Calculations on Pb4SSe2Te (space group Pmm2, #25) (at 1.5 GPa) with PET-OMat-S (machine-learned potential) yield a V/N of 30 A^3/atom. With DFT (PBEsol), we obtain for Co6Ge3Si3Zr (space group P-6m2, #187) an E_form of -0.5 eV per atom. With DFT-LDA, we obtain for A15 Nb3Os (space group Pm-3n) a DOS near EF (about ±0.2 eV) of 0.679 states/eV per atom. With HSE03, we obtain for InO6Sr2V (space group P4/mmm, #123) a theoretical VBM–CBM gap of 0.0 eV. With DFT-LDA, we obtain for Au4Cu3PdSn4 (space group C2/m, #12) (remark: without LO-TO splitting) a top zone-centre optical mode of 202 cm-1. Calculations on GdO6ReSr2 (space group Fm-3m, #225) with PBE+U yield a total magnetic moment per atom of 0.9 μB/atom. With PET-OMat-S (machine-learned potential), we obtain for As2Se3V3 (space group P-62m, #189) (+4.5% shear strain between [0001] and [1-100]) (remark: not the ground state) a strain energy Es of 1.633 meV/atom and a shearing stress (τ) of 0.690 GPa. Calculations on Ge3Si (space group P-6m2) with r2SCAN meta-GGA yield a V/N of 22 A^3/atom. With MACE-MPA-0 (machine-learned potential), we obtain for In4AlAs5 (space group R3m) an E_form of -0.3 eV per atom. Calculations on C15 MgZn2 (space group Fd-3m, #227) with DFT-LDA yield a DOS near EF (about ±0.2 eV) of 0.240 states/eV per atom. Calculations on C3HfN3Zr5 (space group Cm, #8) with PET-OMAD-S (machine-learned potential) yield a lowest zone-centre optic mode frequency (negative when imaginary) of 130.0 cm-1. With DFT-LDA, we obtain for O4ScTa (space group I-4m2, #119) an effective mass of electrons of 0.48 m_e. Calculations on hcp Fe (+0.75% biaxial strain in the (10-10) plane) with EAM (force field) yield a lowest zone-centre optic mode frequency (negative when imaginary) of 76.57 cm-1. With DFT-LDA, we obtain for ordered Zr0.25Ti0.75Si (space group Pmmm, #47) a theoretical VBM–CBM gap of 0.0 eV. With DFT (PBE), we obtain for Al3AsSb2 (space group P3m1, #156) (+1.5% uniaxial strain along [11-20]) a V/N of 28 A^3/atom. Calculations on ordered Mg0.5Zn0.5O (space group P3m1, #156) with DFT (PBEsol) yield a unit-cell parameter a of 3.265 Å, a c of 20.55 Å, a mass density of 4.260 g/cc, a mean NN distance of 1.973 Å, a shortest Mg–neighbor distance in the first coordination shell of 1.962 Å and a maximum first-shell Mg–neighbour separation r_max of 1.990 Å. Experiment gives unstrained ClRb (NaCl type, Fm-3m) a band gap of 8.2 eV. Calculations on B2 ClRb (+1% biaxial strain in the (110) plane, other dimensions held) with GW (G0W0@LDA) yield a theoretical smallest valence-to-conduction band gap at the same k-point of 7.741 eV. In experiments on FeO3Y (Pnma), the band gap is 2.6 eV. With HSE06 hybrid DFT, we obtain for FeO3Y (space group R-3, #148) a theoretical VBM–CBM gap of 3.5 eV. With PBE+D3(BJ), we obtain for O5TaV (space group P21/m, #11) (+1.2% shear strain between [100] and [010]) (remark: doubtful: the cell may not be fully relaxed) a mean NN distance of 1.793 Å and a maximum first-shell O–neighbour separation r_max of 2.112 Å. With r2SCAN meta-GGA, we obtain for CrO6Sr4 (space group C2/c, #15) a total magnetic moment per atom of 0.2 μB/atom. Calculations on GeHf2O8Zr (space group Amm2, #38) with DFT (PBEsol) yield an effective mass of electrons of 0.74 m_e. With GFN1-xTB (tight binding), we obtain for Pt7Rh (space group P4/mmm, #123) a lowest zone-centre optic mode frequency (negative when imaginary) of 46.41 cm-1. With DFT (PBEsol), we obtain for Mg3Zn5S7Se (space group P3m1) (+1% biaxial strain in the (11-20) plane) a V/N of 21 A^3/atom. Calculations on Y3CH5 (space group P-62m) with SevenNet-l3i5 (machine-learned potential) (remark: without LO-TO splitting) yield a top zone-centre optical mode of 1401 cm-1.